First-principles data

[DFT-r2SCAN] Tm2Pt (space group Pnma): ⟨ε_2^inter⟩ (800–2500 nm) = 29
[r²SCAN+SOC] Na₆MoBr₁₂ (space group No. 148): valence-band spin splitting = 0.00 meV, spin-splitting coefficient α_VB = 0.00 eV Å, CB split-off energy = 0.17 eV, spin splitting of the conduction band = 0.00 meV, conduction-band spin-splitting coefficient α = 0.00 eV Å
[DFT-r2SCAN] Ba₂AgAl₄Ge₃ (space group No. 115): Ba 5d projected DOS at the Fermi level (states/eV per Ba atom) = 0.33, Ag 4d projected DOS at the Fermi level (states/eV per Ag atom) = 0.038, Al 3p projected DOS at the Fermi level (states/eV per Al atom) = 0.25, Ge 4s projected DOS at the Fermi level (states/eV per Ge atom) = 0.057, Ge 4p projected DOS at the Fermi level (states/eV per Ge atom) = 0.12
[DFT-HSE06] Li₃Sc₃GeS₈ (space group No. 166): calculated lowest direct bandgap = 1.00 eV, calculated electronic band gap E_g with SOC included = 0.97 eV
[r²SCAN+rVV10 shifted to the HSE06 gap] AgAuBr₄ (space group No. 15): calculated optical absorption onset relative to E_g = 0.42 eV, optical absorption edge at 10 μm⁻¹ (direct transitions only) = 1.96 eV, direct absorption coefficient at 589 nm = 15 per μm, limiting efficiency of a 0.5-micrometre-thick solar cell based on the direct absorption spectrum = 21.5 %
[DFT-HSE06] BaLa3Mn4O12 (space group Pmm2): calculated E_g = 0.00 eV
[DFT-r2SCAN] Ca₂PbUO₆ (space group No. 146): first-neighbor distance r(U–O) = 2.09 angstrom, first-neighbor distance r(Ca–O) = 2.30 angstrom, first-neighbor distance r(Pb–O) = 2.43 angstrom
[DFT-r2SCAN] CaYCuTe₂S (space group No. 63): calculated spin-orbit-corrected direct band-gap energy = 1.07 eV